initial complex of HfH2I2 with AlH3 on the gas-phase ligand-exchange pathway to HfH3I + AlH2I, singlet / ωB97M-V//ωB97X-D3(BJ) (remark: not checked against measurements) / H(298 K) − ΣH(free reactants, 298 K): -174.7 kJ mol⁻¹
the reactant complex of the gas-phase oxidative addition Ru(dmbd)(CO)2 + HBr → RuH(dmbd)Br(CO)2, singlet; dmbd: 2,3-dimethylbutadiene / r2SCAN-D4//ωB97X-D3(BJ) (remark: not checked against measurements) / H(298 K) − ΣH(free reactants, 298 K): -48.2 kJ mol⁻¹
the reactant complex of the gas-phase ligand exchange ScCp2Cl + SiH3N(CH3)2 → Sc(N(CH3)2)Cp2 + SiH3Cl, singlet / PW6B95-D3(BJ)//ωB97X-D3(BJ) (remark: not checked against measurements) / H(298 K) − ΣH(free reactants, 298 K): -67.6 kJ mol⁻¹
reactant complex of the gas-phase abstraction Ni(tmeda)Cl2 + NH2 → Ni(CH3N(CH2)CH2CH2N(CH3)CH3)Cl2 + NH3, doublet; tmeda: tetramethylethylenediamine / PBE0-D3(BJ)//ωB97X-D3(BJ) (remark: not checked against measurements; spin-contaminated) / H(298 K) − ΣH(free reactants, 298 K): -75.3 kJ mol⁻¹
the reactant complex of the gas-phase protolysis ScBr3 + CH3SH → Sc(CH3S)Br2 + HBr, singlet / r2SCAN-D4//ωB97X-D3(BJ) (remark: not checked against measurements) / H(298 K) − ΣH(free reactants, 298 K): -114.2 kJ mol⁻¹
intermediate of the gas-phase abstraction MoO2Br2 + GeH3 → MoO2Br + GeH3Br, doublet, with both the old and the new bonds, off the path / ωB97M-V//ωB97X-D3(BJ) (remark: not checked against measurements) / H(298 K) − ΣH(free reactants, 298 K): -79.6 kJ mol⁻¹
initial complex formed by InF3 and Si2Cl6 en route to In(SiCl3)F2 and SiCl3F via gas-phase silylation, singlet / r2SCAN-D4//ωB97X-D3(BJ) (remark: not checked against measurements) / H(298 K) − ΣH(free reactants, 298 K): -55.1 kJ mol⁻¹
reactant adduct of the vapor-phase abstraction step W(CH3)6 + CH3 → W(CH2)(CH3)5 + CH4, doublet / r2SCAN-D4//ωB97X-D3(BJ) (remark: not checked against measurements) / H(298 K) − ΣH(free reactants, 298 K): -0.6 kJ mol⁻¹
reactant complex of the gas-phase reaction Hf(CH3)2Cp2 + Si(OH)3(Si(OH)3) → Hf(Si(OH)3)(CH3)Cp2 + Si(OH)3(CH3), singlet; second reactant: a molecular model of an oxygen vacancy, which is an Si-Si bond; surface modeled: silica / ωB97M-V//ωB97X-D3(BJ) (remark: not checked against measurements) / H(298 K) − ΣH(free reactants, 298 K): -29.9 kJ mol⁻¹
intermediate in the gas-phase oxidative addition of Si2H6 to Ru(CH2CHCH2)2 to give Ru(CH2CHCH2)2(SiH3)2, singlet, with both the old and the new bonds / PW6B95-D3(BJ)//ωB97X-D3(BJ) (remark: not checked against measurements) / H(298 K) − ΣH(free reactants, 298 K): -173.4 kJ mol⁻¹
encounter complex in the gas-phase protolytic reaction of RuOF4 with H2O2 yielding RuO(OOH)F3 and HF, singlet / ωB97M-V//ωB97X-D3(BJ) (ωB97X-V for some structures) (remark: not checked against measurements) / H(298 K) − ΣH(free reactants, 298 K): -50.5 kJ mol⁻¹
initial complex formed between Mo(CH2CHCHCH2)2 and Si2H6 in the gas phase before the oxidative-addition step that yields Mo(CH2CHCHCH2)2(SiH3)2, triplet / PW6B95-D3(BJ)//ωB97X-D3(BJ) (remark: not checked against measurements) / H(298 K) − ΣH(free reactants, 298 K): -53.1 kJ mol⁻¹
product complex of the gas-phase protolysis PtF6 + HN(CH3)2 → Pt(N(CH3)2)F5 + HF, triplet / r2SCAN-D4//ωB97X-D3(BJ) (remark: not checked against measurements; strong spin-orbit coupling is left out) / H(298 K) − ΣH(free reactants, 298 K): -285.7 kJ mol⁻¹
intermediate in the gas-phase oxidative addition of N2H4 to MoI4 to give Mo(NH2)2I4, triplet, with both the old and the new bonds / r2SCAN-D4//ωB97X-D3(BJ) (remark: not checked against measurements) / H(298 K) − ΣH(free reactants, 298 K): -90.7 kJ mol⁻¹
product complex of the vapor-phase ligand redistribution AlF3 + SnCl4 → AlClF2 + SnCl3F, singlet / ωB97M-V//ωB97X-D3(BJ) (remark: not checked against measurements) / H(298 K) − ΣH(free reactants, 298 K): -71.8 kJ mol⁻¹
encounter complex in the gas-phase protolytic reaction of Ga(CH3O)2(CH3) with CH3OH yielding Ga(CH3O)3 and CH4, singlet / PBE0-D3(BJ)//ωB97X-D3(BJ) (remark: not checked against measurements) / H(298 K) − ΣH(free reactants, 298 K): -63.2 kJ mol⁻¹
reaction intermediate of YCl3 + AlH(CH3)2 → YHCl2 + Al(CH3)2Cl (ligand exchange, gas phase), singlet, with both the old and the new bonds / PW6B95-D3(BJ)//ωB97X-D3(BJ) (remark: not checked against measurements) / H(298 K) − ΣH(free reactants, 298 K): -156.0 kJ mol⁻¹
product complex of the gas-phase reaction Ru(EtCp)(dmpd) + SiH(NH2)3 → RuH(EtCp) + Si(NH2)3(CH(C(CH2)(CH3))2), singlet; second reactant: a molecular model of a hydride on nitride; surface modeled: silicon nitride; dmpd: 2,4-dimethylpentadienyl / PW6B95-D3(BJ)//ωB97X-D3(BJ) (remark: not checked against measurements) / H(298 K) − ΣH(free reactants, 298 K): 16.5 kJ mol⁻¹
the reactant complex of the gas-phase protolysis RhCl2F + HF → RhClF2 + HCl, triplet / ωB97M-V//ωB97X-D3(BJ) (remark: not checked against measurements) / H(298 K) − ΣH(free reactants, 298 K): -47.5 kJ mol⁻¹
intermediate of the gas-phase ligand exchange Ru(acac)2(CO)2 + AlCl3 → Ru(acac)Cl(CO)2 + Al(acac)Cl2, singlet, with both the old and the new bonds; acac: acetylacetonate / r2SCAN-D4//ωB97X-D3(BJ) (remark: not checked against measurements) / H(298 K) − ΣH(free reactants, 298 K): -143.1 kJ mol⁻¹
initial complex formed between RuCl4 and N2H4 in the gas phase before the oxidative-addition step that yields Ru(NH2)2Cl4, singlet / PBE0-D3(BJ)//ωB97X-D3(BJ) (remark: not checked against measurements; a ground state's spin is unsure; spin-contaminated) / H(298 K) − ΣH(free reactants, 298 K): -126.4 kJ mol⁻¹
the product complex of the gas-phase abstraction WBr5 + SiCl3 → WBr4 + SiBrCl3, triplet / PW6B95-D3(BJ)//ωB97X-D3(BJ) (remark: not checked against measurements; strong spin-orbit coupling is left out) / H(298 K) − ΣH(free reactants, 298 K): -202.9 kJ mol⁻¹
intermediate of the gas-phase protolysis WH2Cp2 + PH3 → WH(PH2)Cp2 + H2, singlet, whose only reacting bonds are the old W-H and the new W-P / r2SCAN-D4//ωB97X-D3(BJ) (remark: not checked against measurements) / H(298 K) − ΣH(free reactants, 298 K): 150.5 kJ mol⁻¹
an intermediate of the gas-phase protolysis Mo(NH2)3Cl2 + NH3 → Mo(NH2)4Cl + HCl, doublet, whose only reacting bonds are the old H-N and the new Mo-N, off the path / PBE0-D3(BJ)//ωB97X-D3(BJ) (remark: not checked against measurements) / H(298 K) − ΣH(free reactants, 298 K): 4.2 kJ mol⁻¹